## tetragonal K$_3$Nb(O$_2$)$_4$ (I-42m)
HSE06 results
magnetic moment: 0.00 μ_B/atom

## monoclinic CsSm$_5$Te$_8$ (C2/m)
r2SCAN+rVV10 results
remark: 4f moments left out
magnetic moment: 0.00 μ_B/atom

## cubic U$_3$Ni$_3$Bi$_4$ (I-43d)
r²SCAN results
remark: the magnetic order is undecided
magnetic moment: 0.00 μ_B/atom

## rhombohedral Hf$_6$Zn$_7$ (R-3m)
r²SCAN results
magnetic moment: 0.00 μ_B/atom

## orthorhombic Tl$_4$SnI$_6$ (Pbam)
r2SCAN+rVV10 results
magnetic moment: 0.00 μ_B/atom

## orthorhombic Ga$_{16}$Al$_{16}$As$_{31}$N (Fmm2)
r2SCANh results
magnetic moment: 0.00 μ_B/atom

## monoclinic LaPd$_2$In$_2$ (P2$_1$/m)
MS2 results
magnetic moment: 0.00 μ_B/atom

## orthorhombic ZrReFe (Amm2)
r2SCAN+rVV10 results
magnetic moment: 0.00 μ_B/atom

## tetragonal NiZn$_2$ (P4/mmm)
r²SCAN results
magnetic moment: 0.00 μ_B/atom

## Ag2HgSe2 (C2/m)
r²SCAN results
magnetic moment: 0.00 μ_B/atom

## orthorhombic AlTaBr$_8$ (Cmcm)
r2SCAN+rVV10 results
magnetic moment: 0.00 μ_B/atom

## tetragonal Ba$_{24}$OsV$_7$O$_{40}$ (I-4m2)
r2SCAN+U results
remark: the magnetic order is undecided
magnetic moment: 0.10 μ_B/atom